gas-phase protolysis Rh(EtCp)(chd) + PH3 → Rh(PH2)(chd) + EtCpH, EtCpH: 1-ethylcyclopentadiene, chd: 1,3-cyclohexadiene | PBE0-D3(BJ)//ωB97X-D3(BJ) (remark: the same calculation in ωB97M-V missed its lab check on transition metals' reaction enthalpies) | enthalpy change from reactants to products at 298 K 164.3 kJ/mol